DFT results

Calculations on Hg on Si's site in β-Si3N4 (P63/m) (in its lowest form at each charge) with hybrid DFT (HSE06) (remark: the supercell may bias an open shell's anisotropy; not checked against measurements) yield a formation energy sensitivity to equibiaxial tensile strain in the (001) plane for the defect with charge 0, ∂E_form/∂ε of -373 meV/%, a dE_f/dε for uniaxial stress ∥ [100] (ε > 0 in tension, q = 0, min. over orientations) of -197 meV/% and a rate of change of the formation energy with uniaxial-stress tensile strain along [100], q = 0, highest value over orientations of -19 meV/%.